Simulation summary

r2SCAN+rVV10 gives a loss peak (mostly the O-H stretch of OH bonded to Hf; the higher in wavenumber of 2 such) in the infrared difference spectrum (after less before, reacting groups only, field normal to the surface, 20 cm-1 line width) of the step Hf-O-H* + SiMe3(NMe2) → Hf-O-SiMe3* + HNMe2 (earlier: HfCl4 binds at O-H and loses Cl as HCl, then H2O replaces the grafted group's Cl with OH, releasing HCl (three times)) on OH-terminated α-cristobalite SiO2(101) with 4.9 single Si-OH groups per nm² (1.6 nm² cell) (remark: not checked against measurements; the product may have lower forms) an infrared intensity lost (per cell, as that of one line of the same height) of 100 km/mol.